| compound | case | functional | remark | ΔE‡ from the separately adsorbed reactants [eV] |
|---|---|---|---|---|
| reaction Ir(EtCp)(chd)* + H* → Ir(chd)* + EtCpH* on Ir(211) | EtCpH: 1-ethylcyclopentadiene, chd: 1,3-cyclohexadiene | RPBE//rev-vdW-DF2 | an adsorbate's ring lies on the surface, and has nearly left its metal; close to its periodic image, so may depend on the cell's size; a lower path, on which other bonds change too, may exist; a much lower path may exist; only an estimate, as no saddle converged | 2.04 |
| surface reaction NH3(ads) + O(ads) → NH2(ads) + OH(ads) on Ru(10-15) bearing 8.9 preadsorbed O per nm² | slab cell with a surface area of 1.35 nm² | RPBE//rev-vdW-DF2 | the layer rearranges into a higher form than its reference, and a lower one may exist; the search may have missed a lower arrangement of the layer | 1.22 |
| NH2* + O* → NH* + OH* on Rh(100) | - | rev-vdW-DF2 | this method missed its lab check; the barrier may be too low, as DFT didn't follow the whole path | 0.53 |